Simulation summary

We ran transition-state theory on optB88-vdW//r2SCAN+rVV10 on triethylaluminium adsorbed on a full inhibitor layer of aniline (bound by aniline → C6H6N* + ½ H2; 2.7 per nm²) on bare W(110) (1.48 nm² cell) (remark: not checked against measurements; with estimated vibrations) and found that its Arrhenius desorption activation energy of the intact molecule at 250 °C is 1.41 eV, its log10 of the molecular desorption rate constant in s⁻¹ at 150 °C is 3.6, its log10 of the molecular desorption rate constant in s⁻¹ at 250 °C is 6.8 and its log10 of the molecular desorption rate constant in s⁻¹ at 350 °C is 9.0. We ran rev-vdW-DF2//r2SCAN+rVV10 on MoF6 adsorbed on a full inhibitor layer of pyridine (bound by pyridine → C5H4N* + ½ H2; 4.6 per nm²), less one molecule per cell, on bare Mo(110) (1.54 nm² cell) (remark: not checked against measurements; the inhibitors move aside, over an unknown barrier) and found that its energy change on adsorption of the intact molecule (negative if bound) is -2.18 eV. We ran HSE06-D3(BJ)//r2SCAN+rVV10 on the reaction Mo(PhEt)2 → Mo(PhEt)* + PhEt (Mo(PhEt)2 = bis(ethylbenzene)molybdenum) on α-cristobalite SiO2(101) at a coverage of 4.9 Cl nm⁻² (1.63 nm² supercell) (remark: r2SCAN+rVV10 missed its lab check on barriers; a higher saddle may lie on the way; a lower path may exist) and found that its transition-state energy relative to the adsorbed state is 2.53 eV and its energy of the transition state with respect to the separated reactants is 1.79 eV. When tricarbonyl(trimethylenemethane)ruthenium adsorbed on a full inhibitor layer of acetone (bound by acetone → C3H5O* + ½ H2; 4.4 per nm²), less one molecule per cell, on clean Ru(0001) (1.57 nm² supercell) is calculated with r2SCAN+rVV10 (remark: it binds more strongly between the inhibitors), the shortest H···H distance between the molecule and an inhibitor is 2.15 Å, the height of the precursor Ru atom above the topmost heavy atom of the undisturbed layer is 2.1 Å and the net Bader charge of the adsorbed molecule is -0.03 e. We ran transition-state theory on optB88-vdW//r2SCAN+rVV10 on SiHCl3 adsorbed on Ge(100)-(2×1), with one H on each dimer atom (1.28 nm² cell) (remark: not checked against measurements) and found that its log10 of the molecular desorption rate constant in s⁻¹ at 150 °C is 12.6. When the initial uptake of tetrakis(ethylmethylamido)hafnium with no inhibitor on clean Ru(0001) compared with amorphous HfO2 with an OH density of 6.7 nm⁻² (precursor partial pressure 10 Pa) is calculated with transition-state theory on rev-vdW-DF2//r2SCAN+rVV10 (no better than guessing on published processes) (remark: this method missed its lab check on sticking probabilities; first steps on ideal surfaces, not a film's selectivity; one patch of a glass that a learned potential made; this approach missed its lab check on selectivity; uptake on HfO2 may be too high; uptake on Ru(0001) may be too high), the log10[uptake rate on Ru(0001) / uptake rate on HfO2] at 150 °C is 0.0, the log10[uptake rate on Ru(0001) / uptake rate on HfO2] at 250 °C is 0.0 and the log10[uptake rate on Ru(0001) / uptake rate on HfO2] at 350 °C is 0.0. We ran transition-state theory on r2SCAN+rVV10 on the reaction [C4H9S]* + Ru(dmpd)2 → dmpd* + [C4H9S]Ru(dmpd) (Ru(dmpd)2 = bis(2,4-dimethylpentadienyl)ruthenium) at a full inhibitor layer of butanethiol (bound by BuSH → C4H9S* + ½ H2; 6.1 per nm²), less one molecule per cell, on clean Cu(111) (1.48 nm² periodic slab, gas held at 10 Pa) (remark: not checked against measurements; an inhibitor lifts off the surface, over an unknown barrier; from a constrained structure, not a true saddle; with estimated vibrations) and found that its log10 A (s⁻¹), reaction from the adsorbed state, 250 °C is 14.4 and its log10(k/s⁻¹) from the adsorbed state at 250 °C is -31.5. We ran r2SCAN+rVV10 on the reaction MoO2Cl2 → MoO2Cl* + Cl* at a full inhibitor layer of methanesulfonic acid (bound by MeSO3H → CH3SO3* + ½ H2; 5.6 per nm²) on clean TiN (100) facet (1.78 nm² supercell) (remark: not checked against measurements; from a constrained structure, not a true saddle; its electronic state is in doubt) and found that its energy of the transition state with respect to the separated reactants is 4.43 eV, its transition-state energy relative to the adsorbed state is 4.88 eV and its change in transition-state energy on inhibition, inhibited minus uninhibited, most favourable site on each surface is 8.39 eV. We ran RPBE//r2SCAN+rVV10 on the reaction C5H7O2* + H2O → Hacac + OH* at a full inhibitor layer of acetylacetone (enol) (bound by Hacac + OH* → C5H7O2* + H2O; 2.5 per nm²) on disordered RuO2 layer on Ru(0001), with 3.8 OH per nm² (a model of ruthenium's native oxide) (1.57 nm² supercell) (remark: r2SCAN+rVV10 missed its lab check on layers' densities and losses; a higher saddle may lie on the way; an unconfirmed saddle; its electronic state is in doubt; one patch of a glass that a learned potential made; the saddle covers only an earlier part of the step) and found that its transition-state energy relative to the adsorbed state is 1.01 eV and its energy of the transition state with respect to the separated reactants is 0.82 eV. When the reaction O-H* + HfCl4 → O-HfCl3* + HCl at a full inhibitor layer of benzoic acid (bound by PhCOOH + OH* → C7H5O2* + H2O; 5.0 per nm²), less one molecule per cell, on amorphous HfO2 surface with an OH density of 6.7 nm⁻² (1.19 nm² periodic slab, gas held at 10 Pa) is calculated with transition-state theory on HSE06-D3(BJ)//r2SCAN+rVV10 (remark: not checked against measurements; a higher saddle may lie on the way; a surface atom is drawn up, over an unknown barrier; an unconfirmed saddle; one patch of a glass that a learned potential made; the inhibitors move aside, over an unknown barrier; with estimated vibrations), the Arrhenius activation energy for reaction from the adsorbed state (250 °C) is 0.77 eV, the log10(k/s⁻¹) from the adsorbed state at 250 °C is 4.7 and the log10 of the reactive sticking probability at 250 °C is -6.5. When a full inhibitor layer of (dimethylamino)trimethylsilane (bound by SiMe3(NMe2) + H* → SiC3H9* + C2H7N) on Si0.5Ge0.5(100) with Si–Ge dimers each carrying OH on the Si and H on the Ge, the OH alternating sides along the row (3.3 molecules per nm² in a 1.22 nm² surface cell) is calculated with ωB97M-V//r2SCAN+rVV10 (remark: r2SCAN+rVV10 missed its lab check on layers' densities and losses), the layer-averaged reaction energy per molecule is -1.09 eV. We ran transition-state theory on HSE06-D3(BJ)//r2SCAN+rVV10 (no better than guessing on published processes) on the initial uptake of methoxo(methyl)bis(methylcyclopentadienyl)hafnium with no inhibitor on Si(100)-(2×1), with one NH2 and one H on each dimer, and every NH2 on the same side of the row versus amorphous SiO2 with 4.1 OH per nm² (precursor partial pressure 10 Pa) (remark: r2SCAN+rVV10 missed its lab check on sticking probabilities; first steps on ideal surfaces, not a film's selectivity; one patch of a glass that a learned potential made; the reference surface relaxed to a lower form; the slab has a lower form; this approach missed its lab check on selectivity) and found that its common logarithm of the ratio of the uptake rate on nitrided Si to that on SiO2 at 150 °C is -10.6, its common logarithm of the ratio of the uptake rate on nitrided Si to that on SiO2 at 250 °C is -9.8 and its common logarithm of the ratio of the uptake rate on nitrided Si to that on SiO2 at 350 °C is -8.4.